Crystal; Symmetry; System; Theory; Remark; ΔE_sub [eV]
Sb4Zr5; P63/mcm, No. 193; substitutional P impurity at the Sb site (8-fold site), 1 of 16 replaced; vdW-DF2; doubtful: it includes the strain energy of another functional's geometry; -1.88
ZrCu2Ga; P63/mmc; Hf substituting for Zr, 1 in 8; SevenNet-l3i5 (machine-learned potential); -; 0.17
Al2CuGa3O8; Imm2, No. 44; substitutional S impurity at the O site (next to 2 Al and 2 Ga), 1 of 16 replaced; rMS-RPBEl; doubtful: it includes the strain energy of another functional's geometry; 3.24
Rh7Sn; Fm-3m, No. 225; substitutional Sb impurity at the Sn site, 1 of 4 replaced; BEEF-vdW; doubtful: it includes the strain energy of another functional's geometry; 0.05
TaNbIn; I4mm; Pb substituting for In, 1 in 9; PET-MAD-S 1.6 (machine-learned potential); -; 0.60
Ti5MoCo4; P4/mmm; Hf substituting for Ti (site 2 of 3), 1 in 20; r2SCAN; -; 0.17
Ti6Ir7Al16; Fm-3m; Zn substituting for Al (13-fold site), 1 in 16; SOGGA; -; 1.04
Al2CoCuNi; P3m1, No. 156; substitutional Pt impurity at the Cu site, 1 of 6 replaced; r2SCAN; -; -1.12